First-principles data

rev-vdW-DF2 gives the sublimation 1/2 Mg2(NiPr2)2(tBu)2(s) → MgC10H23N(g) (molecular crystal, space group P21/c, 4 formula units per primitive cell) (remark: this method missed its lab check on differences between like compounds; this functional's sublimation energies depend on the pseudopotentials) a magnitude of the static lattice energy (vibrations neglected) of 172.3 kJ mol⁻¹ and an approximate solid-to-gas enthalpy change at 298 K (static energy change − 2RT) of 167.4 kJ mol⁻¹. PBEsol ΔSCF on r2SCAN+rVV10 geometries predicts that an O atom (bonded to O and 3 Zr of the surface) of adsorbed atomic O on OH-terminated m-ZrO2(-111) (4.5 bridging OH nm⁻²) (coverage 0.75 per nm²) (remark: not checked against measurements; a bond of the surface opens; less sure, as electrons probably drifted into a level that the hole pulls down) has an O 1s BE shift from O with 2 bonded H neighbors in H2O vapor of -2.75 eV. HSE06 + one-dimensional multiphonon theory gives potassium incorporated on the gallium sublattice in β-gallia (No. 12) (on the Ga site with 6 O neighbours at a mean 2.00 Å, net spin 1 μB at charge +1 and 0 μB at charge 0) (remark: the same atoms are lower as another defect; the carrier changes its orbital on the way; the host also self-traps holes; from an extrapolated curve; such values missed their lab check badly, and real capture can be far faster) a hole capture cross section by direct multiphonon emission at 300 K for the defect in charge state 0 of 2.3e-15 cm², a hole capture cross section by direct multiphonon emission at 150 K for the defect in charge state 0 of 3.8e-15 cm², a hole capture cross section by direct multiphonon emission at 450 K for the defect in charge state 0 of 1.7e-15 cm², a direct multiphonon hole capture coefficient at 300 K for the defect in charge state 0 of 1.4e-08 cm³/s and an activation energy of the hole capture cross section near 300 K for charge state 0 of -0.02 eV. r2SCAN+rVV10 predicts that the reaction AsH3(g) + Cl* → AsH2* + HCl(g) (exchange with a surface group; the molecule's H atom bonds to the surface group's Cl atom, and the rest of the molecule stays on the surface) at a surface In atom on otherwise clean InAs(110) (a neighbouring As bears H, 1.57 nm² cell) (remark: not checked against measurements) has an adsorption energy before reaction, E(adsorbed) − E(separated) of -0.59 eV and an E(separated products) − E(separated reactants) of 0.81 eV. HSE06 hybrid DFT gives gallium incorporated on the phosphorus sublattice in zinc-blende indium(III) phosphide (No. 216) (charge +3, spin 1/2, about Cs symmetry, nucleus: P with 4 In at 2.51 to 2.58 Å, 4.52 Å from the atom with the most spin, mean of 2 alike) (remark: this charge is never the stable one) a net spin within the atom's Voronoi cell of 0.044 electrons, a net s-electron spin within the atom's projector augmented-wave sphere of 0.002 electrons, a p-orbital spin population in the atom's PAW sphere of 0.023 electrons and a Nd↑ − Nd↓ in the atom's PAW sphere of 0.001 electrons. r2SCAN meta-GGA predicts that rhenium diffusing by the vacancy mechanism in Ru2Al3 (No. 139) (on Ru's site, paired with a vacancy of Ru) has a QTAIM (Bader) net atomic charge of Re at the saddle point of -2.32 e, a Re magnetic moment at the saddle point of 0 μB, a V_rel (saddle point) of 3.7 Å3 and a minimum Re-Al distance at the transition state of 2.38 Å. PBEsol ΔSCF on HSE06 geometries gives a Si atom (bonded to 2 O at 1.74 to 1.96 Å, 2 C at 1.93 to 1.99 Å and 1 Si at 2.38 Å; 1.7 Å from the defect's centre; 0.5 Å into the 4H-SiC from the interface) at a C vacancy (charge 0; 0.8 Å into the 4H-SiC from the interface) in a stack of 4H-SiC(11-20) with an overlayer of SiO2 (remark: atoms' shifts narrowly missed their lab check; one small model of the interface; atoms move off their sites; the frozen core made Si's shifts 12% too large in test molecules) a Si 2p BE shift (reference: mean peak position inside defect-free 4H-SiC) of 0.61 eV, an initial-state (IS) core-level shift ΔEIS of Si 2p, with the mean binding energy inside defect-free 4H-SiC taken as zero of 0.46 eV and a core-hole relaxation contribution to the Si 2p chemical shift vs. the defect-free 4H-SiC interior average of 0.15 eV. r2SCAN ΔSCF on HSE06 geometries predicts that an O atom (bonded to 1 Si at 1.59 Å and 1 Ga at 1.78 Å with an angle of 123°; 2.8 Å from the defect's centre; 1.5 Å into the amorphous SiO2 from the interface at the N face (000-1) of GaN) at an N dangling bond (backed by three Ga) with S in place of the N (charge 0; 0.4 Å into the GaN from the interface at the N face (000-1) of GaN) in a stack of slab of GaN with SiO2-covered polar faces (remark: atoms' shifts narrowly missed their lab check; one small model of the interface) has an O 1s core-level shift relative to the same atom in the defect-free structure of -0.35 eV. PBEsol on r2SCAN geometries predicts that zirconium incorporated on the silicon sublattice in titanium silicocarbide (No. 194) (remark: not checked against measurements) has a solution energy of Zr relative to bulk Zr and bulk Si of 1.63 eV. DFT (PBEsol) gives an isolated Pt adatom on Pt(111) with 0.25 ML I (remark: the same calculation in r2SCAN+rVV10 missed its lab check on metal adatoms; the added element's arrangement is assumed; one such structure, met by chance) a ΔE_ads relative to the free atom, after incorporation into or rearrangement of the surface of -5.848 eV. r2SCAN meta-GGA predicts that ordered Si-for-Ru substitution (1 per 16 Ru sites) in ruthenium metal (No. 194) (neutral Ru15Si cell of symmetry P-6m2, in tension along [0001], other stresses relaxed) (remark: run without spin, though a magnetic state lies lower at the highest stress) has a bond distance r_Ru–Si (bond with the largest elongation, ε_tensile = 0%) of 2.626 Å, a bond distance r_Ru–Si (bond with the largest elongation, ε_tensile = 1%) of 2.646 Å, a bond distance r_Ru–Si (bond with the largest elongation, ε_tensile = 2.5%) of 2.677 Å, a bond distance r_Ru–Si (bond with the largest elongation, ε_tensile = 5%) of 2.733 Å, a bond distance r_Ru–Si (bond with the largest elongation, ε_tensile = 7.5%) of 2.797 Å and a bond distance r_Ru–Si (bond with the largest elongation, ε_tensile = 8.8%) of 2.835 Å. PBEsol on HSE06 geometries predicts that a pair made of a substitutional gold atom and a substitutional tin atom in c-silicon (charge 0, spin 1/2, about Cs symmetry, nucleus: Si with 4 Si at 2.32 to 2.36 Å, 4.7 Å from the atom with the most spin, mean of 2 alike) (remark: the isotropic part lacks core polarization) has an isotropic hyperfine constant a(²⁹Si) of -13.8 MHz and a ²⁹Si anisotropic HFCC A_aniso (A∥ = A_iso + 2A_aniso) of -2.57 MHz. B3LYP-D4/C-PCM predicts that the third transition state in the aqueous cleavage of the Mo-O bond of MoO2(OH)-OMoO2OH (a cluster model of MoO3) by HO2⁻ (keeping its O-O bond) (3 further explicit waters, etchant at 1 mol/L, a path on which the metal first binds the new group; at this point: Mo-O breaks) has an absolute value of the imaginary frequency of 70 cm^-1. PBEsol on rescaled r2SCAN geometries predicts that the Ta_Nb-O_i pair in niobium metal (No. 229) (108-site supercell) (remark: not checked against measurements; only an order of magnitude, with no vibrational entropy) has a common logarithm of the equilibrium pair formation constant at 100 °C (pairs over the product of unbound solutes, each normalised per host atom, at infinite dilution) of 1.3 and a common logarithm of the equilibrium pair formation constant at 400 °C (pairs over the product of unbound solutes, each normalised per host atom, at infinite dilution) of 1.1. DFT (PBEsol) predicts that the band of the O-H stretch of OH bonded to two Al (one mode per cell) at the reacting site after the step O-H* + O-Hf(OH)3* → (O)2Hf(OH)2* + H2O (earlier: HfCl4 binds at O-H and loses Cl as HCl, then H2O replaces the grafted group's Cl with OH, releasing HCl (three times)) on hydroxylated (0001) surface of α-Al2O3 at a bridging OH coverage of 15.3 nm⁻² (1.4 nm² cell) (remark: the product may have lower forms) has an average bond length for the stretching mode of 0.973 Å. HSE06 + one-dimensional multiphonon theory gives cobalt incorporated on the titanium sublattice in rutile (titania) (net spin 2 μB at charge +1 and 1 μB at charge 0) (remark: one charge is never the lowest (negative U); the same atoms are lower as another defect; a real capture probably passes through an excited state; depends on the cell's size; the host also self-traps holes; from an extrapolated curve; such values missed their lab check badly, and real capture can be far faster) a hole capture cross section by direct multiphonon emission at 300 K for the defect in charge state 0 of 1.6e-15 cm², a hole capture cross section by direct multiphonon emission at 150 K for the defect in charge state 0 of 2.3e-16 cm², a hole capture cross section by direct multiphonon emission at 450 K for the defect in charge state 0 of 3.6e-15 cm², a direct multiphonon hole capture coefficient at 300 K for the defect in charge state 0 of 1.2e-08 cm³/s and an activation energy of the hole capture cross section near 300 K for charge state 0 of 0.06 eV. HSE06 ΔSCF predicts that an O atom (bonded to 1 Si at 1.58 Å and 1 In at 2.05 Å with an angle of 130°; 2.7 Å from the defect's centre; 1.7 Å into the amorphous SiO2 from the interface) at an O vacancy with added 2 F (charge 0; at the interface) in a stack of amorphous SiO2 on amorphous InGaZnO4 (model 2) (remark: atoms' shifts narrowly missed their lab check; one small model of the interface) has an O 1s core-level shift relative to the same atom in the defect-free structure of -0.18 eV. HSE06 on r2SCAN geometries predicts that an O atom (bonded to 2 Ga and 1 Zn; 3.03 Å from the defect) at interstitial H (charge -1; as H on metal; nearest metals Ga at 1.6 Å, Zn at 2.1 Å, Ga at 2.9 Å, Zn at 3.0 Å and Zn at 3.3 Å) in gallium zinc oxide (amorphous, 1 Ga per 1 Zn) (remark: such values missed their lab check; a learned potential made the glass; usually not the lowest form at this charge) has a ¹⁷O NMR quadrupolar coupling parameter C_Q of 5.19 MHz. RPBE on r2SCAN geometries gives solute Na atoms in hafnium monocarbide (No. 225) (rich limits set by the pure elements or spontaneous vacancies, ignoring other compounds) (remark: the same calculation in r2SCAN missed its lab check; this route is in doubt) an equilibrium Ea for Hf-vacancy-assisted diffusion from the ground-state site, Hf-rich of 9.97 eV and a C-rich equilibrium activation enthalpy of diffusion via V_Hf, with its most stable site as the zero of energy of 8.85 eV. ωB97X-D3(BJ) gives the TS of the protolysis GeH2F2(g) + HF(g) → GeHF3(g) + H2(g) (singlet path) an absolute value of the imaginary frequency of 1149 cm^-1, an internuclear distance R(Ge–H) of the additional bond between the two reactant fragments of 1.86 Å, a bond order (Mayer) of the additional Ge···H bonding interaction between the reactants of 0.19 and a Hirshfeld partial charge summed over the first reactant's atoms of 0.10 e. HSE06 hybrid DFT gives a pair made of lanthanum incorporated on the hafnium sublattice and zirconium incorporated on the hafnium sublattice in m-hafnium dioxide (net spin 2 μB at charge +1 and 1 μB at charge 0) (remark: the host itself traps this carrier about as well) a (+1/0) defect level above the top of the valence band of 0.32 eV and a (+1/0) defect level below the bottom of the conduction band of 5.39 eV. G0W0@ωB97X-D3(BJ)//ωB97X-D3(BJ) gives gaseous Mn(iPr-amd)2 (name: bis(N,N'-diisopropylacetamidinato)manganese) (remark: not checked against measurements) an ionisation energy of occupied level 19, counted from the highest, degenerate levels grouped of 12.2 eV, an ionisation energy of occupied level 20, counted from the highest, degenerate levels grouped of 12.5 eV, an ionisation energy of occupied level 21, counted from the highest, degenerate levels grouped of 12.6 eV, an ionisation energy of occupied level 22, counted from the highest, degenerate levels grouped of 13.3 eV, an ionisation energy of occupied level 23, counted from the highest, degenerate levels grouped of 13.5 eV and an ionisation energy of occupied level 24, counted from the highest, degenerate levels grouped of 13.8 eV. LC-ωPBE-D3(BJ)/SMD//B3LYP-D4 predicts that Si–Si bond breaking by HF attack on SiH(SiH3)2-SiH3 in water (cluster model for Si) (2 further explicit waters, etchant at 1 mol/L, an alternative to the lowest path found, associative path) (remark: this method missed its lab check) has a free energy of activation ΔG_act (25 °C, max. rise from reactants or any prior minimum) of 150.6 kJ mol⁻¹. ωB97M-V//ωB97X-D3(BJ) predicts that the gas-phase ligand exchange RhF6 + SiCl4 → RhClF5 + SiCl3F (remark: not checked against measurements) has a transition-state enthalpy at 298 K relative to the separated reactants, quartet path, step 1 of 2 of -66.2 kJ mol⁻¹.